Computed values

crystal, symmetry, method, result
AlPt2SiSr, P4/nmm, r2SCAN meta-GGA, rigidity modulus 34.5 GPa; Young modulus 94.1 GPa; Poisson's ratio (μ) 0.37; ρ 9.33 g/cm^3; bulk modulus 116 GPa; universal anisotropy 1.3
GeIr6Zn5, Cmmm, r2SCAN meta-GGA, plasma frequency 6.76 eV; Fermi velocity vF (rms) 9.11 ×10⁵ m/s; resistivity–mean free path product (ρλ) 10.0 ×10⁻¹⁶ Ω m²; min. plasma freq. 6.56 eV; largest principal plasma frequency 6.91 eV; ρλ along the most favorable axis 9.64 ×10⁻¹⁶ Ω m²
vlodavetsite (Ca2Al(SO4)2ClF2·4H2O), -, r2SCAN meta-GGA, electron DOS effective mass 0.51 m₀; effective density of states for electrons at T = 300 K 9.2e+18 cm⁻³; energy separation between the two lowest conduction bands 1.42 eV; hole effective mass mh* 26 m₀; effective hole mass for density of states calculations 25 m₀; valence-band effective DOS at 300 K 3.1e+21 cm⁻³
AgCr2GaO8, P-3, r2SCAN + SOC, magnitude of the valence-band spin splitting 0.00 meV; coefficient α of the SOC-induced valence-band spin splitting 0.00 eV Å; spin splitting of the conduction band 0.00 meV; spin-splitting strength α in the conduction band 0.00 eV Å
F6Rb2Re, P-3m1, r2SCAN meta-GGA, energy above hull (E_hull) 0.0 meV per atom; cohesive energy per atom 4.37 eV atom⁻¹; ρ 5.27 g/cm^3; energy of formation including the spin-orbit interaction -2.777 eV atom⁻¹
Al3Cu2Sr4, C2/m, r2SCAN meta-GGA, "resistivity × MFP, worst axis 36.4 ×10⁻¹⁶ Ω m²"
CoCs2Pd2Se4, Fmmm, r2SCAN+rVV10, Cs 5p electron count per atom (filled states) 6.0; centre of gravity of the occupied Cs 5p states with respect to the top of the valence band -9.03 eV; Co 3d electron count per atom (filled states) 7.7; centre of gravity of the occupied Co 3d states with respect to the top of the valence band -1.65 eV; Pd 4d electron count per atom (filled states) 9.0; centre of gravity of the occupied Pd 4d states with respect to the top of the valence band -2.89 eV
LaScTe3, Pnma, r2SCAN+rVV10 shifted to the HSE06 gap, RI (long-wavelength limit) 3.19; optical dielectric constant 10.2; n(589 nm) 4.05; long-wavelength birefringence 0.123; optical anisotropy Δn (589 nm) 0.221; photon energy at which the direct absorption coefficient reaches 1 μm⁻¹ 1.60 eV
PSSc4Se2, P2/m, r2SCAN meta-GGA, E_f -1.9 eV atom⁻¹
CuGaO4Pt, Imma, r2SCAN+U, magnitude of CQ(Ga) 15.6 MHz; highest zero-field quadrupole resonance frequency of the Ga nuclei 8.85 MHz
Al2Au4Ca, I4/mmm, r2SCAN meta-GGA, Fermi-level DOS projected onto Ca 3d orbitals (per eV per Ca atom) 0.29; Fermi-level DOS projected onto Au 5d orbitals (per eV per Au atom) 0.068; Fermi-level DOS projected onto Al 3p orbitals (per eV per Al atom) 0.32
Pd2Sc3, P4/mmm, r2SCAN meta-GGA, E_f -0.7 eV atom⁻¹
Ba6In2Pt, P21/c, r2SCAN meta-GGA, nearest-neighbour Ba–Pt distance 3.08 Å; nearest-neighbour Ba–In distance 3.56 Å
C14H18N4O2, P-1, r2SCAN+rVV10, energy above hull (E_hull) 167 meV per atom; cohesive energy per atom 4.78 eV atom⁻¹; ρ 1.35 g/cm^3
IrRh3Sn4, Pm, r2SCAN meta-GGA, hyperbolic bandwidth 0.00 eV; mean interband ε″ (800–2500 nm) 19
La2Ni15Ag2, R-3m, r2SCAN meta-GGA, EFG Vzz (La) 6.41 ×10²¹ V/m²; (Vxx − Vyy)/Vzz at the La site 0.00; magnitude of CQ(La) 31.9 MHz; highest zero-field quadrupole resonance frequency of the La nuclei 6.84 MHz; EFG Vzz (Ag) 8.73 ×10²¹ V/m²; (Vxx − Vyy)/Vzz at the Ag site 0.00
Al3PdSc4, P4/mmm, r2SCAN meta-GGA, nearest-neighbour Sc–Pd distance 2.86 Å; nearest-neighbour Sc–Al distance 2.92 Å
Mn2O3, C2/c, r2SCAN+U, hole mass 13° off [10−1] 3.9 m₀; hole effective mass along the b axis 4.0 m₀; hole mass 14° off [101] 12 m₀
Al4LaO12Y3, R32, r2SCAN + SOC, magnitude of the valence-band spin splitting 0.00 meV; spin splitting of the conduction band 26 meV
Bi2InPd9, P4/mmm, r2SCAN meta-GGA, "ε″ (interband, 0.5 eV) 33; ε″ (interband, 0.75 eV) 37; ε″ (interband, 1 eV) 49; ε″ (interband, 1.25 eV) 44; ε″ (interband, 1.5 eV) 45; ε″ (interband, 2 eV) 34"
B2Fe7Y3, R-3m, r2SCAN meta-GGA, Y 4d electron count per atom (filled states) 2.3; occupied Y 4d band center relative to the Fermi level -1.94 eV; Fe 3d electron count per atom (filled states) 6.7; occupied Fe 3d band center relative to the Fermi level -2.33 eV; B 2p electron count per atom (filled states) 2.8; occupied B 2p band center relative to the Fermi level -3.35 eV
Au3Ba2Mg6, P-62m, r2SCAN meta-GGA, bare conduction-electron plasma energy Ep 3.88 eV; smallest principal value of unscreened ħω_p 3.49 eV; first (lowest) plasmon energy 8.91 eV; localized surface plasmon resonance quality factor −ε1/ε2 at 633 nm 1.5; fraction of incident sunlight absorbed by an opaque specimen 25 %; luminous transmittance of a 10 nm thick film 38 %
AsPtSr, P-6m2, r2SCAN meta-GGA, volume-normalised absorption cross-section of a small spherical particle in water over 400–700 nm 24 μm²/μm³; volume-normalised absorption cross-section of a small spherical particle in water over 700–1350 nm 4.2 μm²/μm³
In3Pd4SnSr2, P-4m2, r2SCAN meta-GGA, Pd 4d electron count per atom (filled states) 9.4; occupied Pd 4d band center relative to the Fermi level -3.07 eV; In 5s electron count per atom (filled states) 1.3; occupied In 5s band center relative to the Fermi level -5.65 eV; In 5p electron count per atom (filled states) 2.2; occupied In 5p band center relative to the Fermi level -2.44 eV
C16H13ClO3S, P-1, r2SCAN+rVV10, average Bader charge of C 0.04 e; average Bader charge of H 0.07 e; average Bader charge of O -1.30 e; average Bader charge of S 2.70 e; average Bader charge of Cl -0.25 e
La3Pd2Ag3, Cmcm, r2SCAN meta-GGA, V/N 24 A^3/atom
As2MgO8Sn, C2/m, r2SCAN meta-GGA, Sn 5s electron count per atom (filled states) 0.6; centre of gravity of the occupied Sn 5s states with respect to the top of the valence band -7.77 eV; Sn 5p electron count per atom (filled states) 0.9; centre of gravity of the occupied Sn 5p states with respect to the top of the valence band -5.28 eV; As 4s electron count per atom (filled states) 0.5; centre of gravity of the occupied As 4s states with respect to the top of the valence band -9.04 eV
Ag6F8Sr, R-3, r2SCAN meta-GGA, ΔE(VB1–VB2) 0.00 eV
AgAs5Ba8, I-4, r2SCAN+rVV10 shifted to the HSE06 gap, calculated absorption edge offset above Eg 0.02 eV; photon energy at which the direct absorption coefficient reaches 10 μm⁻¹ 1.55 eV; α_dir(589 nm) 39 per μm; limiting efficiency of a 0.5-micrometre-thick solar cell based on the direct absorption spectrum 31.2 %
Al4Ba3Zn4, I-43m, r2SCAN meta-GGA, bulk modulus K 43 GPa
SrP2O6, P-1, r2SCAN meta-GGA, conduction-band effective mass 5° off the ac-plane normal 0.50 m₀; conduction-band effective mass at 8° from [101] 0.52 m₀; electron effective mass at 17° from the a axis 0.56 m₀
Rh3Pt7, C2/m, r2SCAN meta-GGA, Fermi-level DOS projected onto Rh 4d orbitals (per eV per Rh atom) 1.73; Fermi-level DOS projected onto Pt 5d orbitals (per eV per Pt atom) 1.10